{"formula": "β-gallium sesquioxide", "sg": "C2/m", "case": "(C_O + H_i) complex, charge 0, spin 1/2, on the O site with 3 Ga at a mean 1.91 Å, about Cs symmetry, nucleus: O with 4 Ga at 1.87 to 2.09 Å, 2.87 Å from the atom with the most spin, mean of 2 alike", "xc": "hybrid DFT (HSE06)", "remark": "this charge is never the stable one", "l = 1 component of the spin population in the atom's PAW sphere [electrons]": 0.023}
{"formula": "β-trisilicon tetranitride", "case": "Cr_Si center, charge 0, spin 1, about Cs symmetry, nucleus: N with 2 Si at 1.73 Å and 1 Cr at 1.79 Å, 1.79 Å from the atom with the most spin", "xc": "hybrid DFT (HSE06)", "l = 1 component of the spin population in the atom's PAW sphere [electrons]": -0.037}
{"formula": "alpha-Al2O3", "sg": "R-3c", "case": "Y on Al's site, charge +1, spin 1/2, about C1 symmetry, nucleus: O with 3 Al at 1.88 to 1.99 Å, with the most spin", "xc": "hybrid DFT (HSE06)", "l = 1 component of the spin population in the atom's PAW sphere [electrons]": 0.550}
{"formula": "monoclinic zirconium(IV) oxide", "sg": "P21/c", "case": "N_i center, charge 0, spin 1/2, about C1 symmetry, nucleus: O with 3 Zr at 2.05 to 2.17 Å, 2.52 Å from the atom with the most spin", "xc": "hybrid DFT (HSE06)", "remark": "this charge is never the stable one", "l = 1 component of the spin population in the atom's PAW sphere [electrons]": 0.040}